Simulation summary

When Mg₃Cd₃Se₄S₂ (Cm, No. 8) is calculated with LAK, the E_mix (ref. MgCdS₂ and MgCdSe₂, both P3m1) is 3.127 meV per atom.